{"compound": "SnPtS3Se", "space_group": "C2/m", "system": "neutral antisite platinum on the tin sublattice (next to 4 S and 2 Se), 48-atom simulation cell, with respect to the elemental phases", "method": "r2SCAN", "defect formation energy [eV]": -0.04}
{"compound": "Zr4Ta2NbVGe4", "space_group": "C2/m", "method": "PET-OMAD-S (machine-learned potential)", "transverse wave speed cT in a polycrystalline solid [km/s]": 2.615, "Debye temperature (elastic) [K]": 333.6}
{"compound": "Ga6AlSb7", "space_group": "P1", "system": "neutral gallium monovacancy (site 3 of 6), 28-atom simulation cell, with respect to the elemental phases", "method": "r2SCAN+SOC", "remark": "doubtful: it includes the strain energy of another functional's geometry", "defect formation energy [eV]": 2.45}
{"compound": "ordered Mg0.625Zn0.375", "space_group": "P63/mcm", "system": "tin replacing magnesium (8-fold site), 1 out of 20", "method": "r2SCAN", "substitution energy E_sub [eV]": 0.34}
{"compound": "KZrTe2", "space_group": "R3m", "system": "(11-20) slab, t_film = 4.1 Å", "method": "PBEsol", "remark": "doubtful: the cell's symmetry or starting geometry may have kept it from a lower structure", "surface energy σ [J m⁻²]": 0.37}
{"compound": "RhCu2", "space_group": "P-3m1", "system": "(0001) slab, t_film = 12.5 Å", "method": "PBEsol", "vacuum work function [eV]": 5.09}
{"compound": "V8Sn", "space_group": "I4/mmm", "method": "MS0", "density of states within about 0.4 eV of the Fermi energy [states/eV per atom]": 1.187}
{"compound": "WCrFeAl", "space_group": "F-43m", "system": "(110) slab, t_film = 6.2 Å", "method": "HSE06", "calculated band gap [eV]": 0.00}
{"compound": "LiNi2IO6", "space_group": "R3", "system": "neutral oxygen monovacancy (4-fold site), 40-site supercell", "method": "LDA+U", "total spin magnetic moment of the cell [μB]": 0.000, "largest on-site spin moment [μB]": 1.696}
{"compound": "ZrNb3O6", "space_group": "R-3", "system": "scandium replacing zirconium, 1 out of 4", "method": "r2SCAN", "total spin magnetic moment of the cell [μB]": 1, "largest on-site spin moment [μB]": 0.133}
{"compound": "Ag4Al3InSe8", "space_group": "C2", "method": "r2SCAN", "heat of formation [eV atom⁻¹]": -0.69}
{"compound": "HfZr2TiN4", "space_group": "P-6m2", "system": "(11-20) surface, 4.6 Å film", "method": "r2SCAN", "vacuum work function [eV]": 3.69}
{"compound": "LaRuGe3", "space_group": "I4mm", "system": "(100) surface, 6.6 Å film", "method": "optB88-vdW", "density of states within about 0.2 eV of the Fermi energy [states/eV per atom]": 0.546}
{"compound": "Ba2OsHO6", "space_group": "Cm", "system": "rubidium replacing barium, 1 out of 10", "method": "r2SCAN+D3(BJ)", "remark": "not the ground state", "total spin magnetic moment of the cell [μB]": 4, "largest on-site spin moment [μB]": 0.410}
{"compound": "NiRh2Al3", "space_group": "P-3m1", "system": "neutral Al vacancy (8-fold site), 36-atom cell, from the pure elements", "method": "SevenNet-0 (machine-learned potential)", "defect formation energy [eV]": 2.09}
{"compound": "GeS2", "space_group": "I-42d", "system": "magnesium replacing germanium, 1 out of 10", "method": "r2SCAN", "unit-cell edge length a [Å]": 5.565, "c-axis lattice parameter [Å]": 9.348, "mean distance between the dopant and its 4 nearest neighbours [Å]": 2.443, "volume change per atom [%]": -0.452}
{"compound": "YbIr", "space_group": "Pm-3m", "system": "(110) slab, t_film = 9.3 Å", "method": "HSE06", "vacuum work function [eV]": 3.31}
{"compound": "ordered In0.25Al0.75P0.5As0.5", "space_group": "P-4m2", "system": "neutral aluminum monovacancy (next to 4 P), 32-site supercell", "method": "r2SCAN", "remark": "doubtful", "total spin magnetic moment of the cell [μB]": 0.155, "largest on-site spin moment [μB]": 0.027}
{"compound": "Mg2TaN3", "space_group": "C2/m", "method": "optPBE-vdW", "transverse wave speed cT in a polycrystalline solid [km/s]": 4.403, "Debye temperature (elastic) [K]": 659.1}
{"compound": "W3CrB4", "space_group": "Imm2", "system": "(100) slab, t_film = 7.7 Å", "method": "v2-sregTM", "density of states within about 0.2 eV of the Fermi energy [states/eV per atom]": 0.641}
{"compound": "TiMo3", "space_group": "Immm", "method": "r2SCAN", "mean atomic volume [Å3/atom]": 15.6}
{"compound": "Sr2BiI", "system": "(11-20) film, about 10 Å thick (on the ordered crystal's own axes), with P for the outermost Bi", "method": "HSE06", "ionization potential (IP) [eV]": 3.60}
{"compound": "ordered Cd0.4Hg0.2Zn0.4S", "space_group": "Cm", "method": "Stillinger-Weber (force field)", "mean atomic volume [Å3/atom]": 22.8}
{"compound": "Ta2Al3", "system": "(100) film, about 9 Å thick, with Ge for the outermost Al", "method": "HSE06", "vacuum work function [eV]": 4.13}
{"compound": "HfNiGe", "space_group": "Pnma", "system": "(010) slab, t_film = 5.7 Å", "method": "r2SCAN", "surface energy σ [J m⁻²]": 2.31}
{"compound": "YScAg4", "space_group": "Cmmm", "system": "(100) slab, t_film = 10.2 Å", "method": "rev-vdW-DF2", "density of states within about 0.2 eV of the Fermi energy [states/eV per atom]": 0.635}
{"compound": "CuSbSnS4", "space_group": "Imma", "system": "neutral interstitial hydrogen, 28-site supercell", "method": "r2SCAN", "maximum host-atom displacement [Å]": 0.244}
{"compound": "RhZn7", "space_group": "Fm-3m", "system": "neutral zinc monovacancy (next to 12 Zn), Rh-rich limit, 32-atom supercell", "method": "MACE-MPA-0 (machine-learned potential)", "defect formation energy [eV]": -0.33}
{"compound": "ordered Sn0.125Ge0.25Si0.625", "space_group": "Pm", "system": "carbon replacing germanium (next to 3 Si and 1 Sn), 1 out of 8", "method": "GAM", "remark": "doubtful: it includes the strain energy of another functional's geometry", "substitution energy E_sub [eV]": 1.91}
{"compound": "InAlBP3", "space_group": "P3m1", "system": "(11-20) slab, t_film = 3.7 Å", "method": "r2SCAN+D4", "ionization potential (IP) [eV]": 5.78}
{"compound": "HfGeO4", "space_group": "I41/amd", "system": "(110) surface, 11.8 Å film", "method": "HSE12s", "calculated Eg^dir [eV]": 5.714}
{"compound": "FeGe2", "space_group": "I4/mcm", "system": "Cr substituting for Fe, 1 in 8", "method": "HSE03", "remark": "doubtful", "total spin magnetic moment of the cell [μB]": 18.34}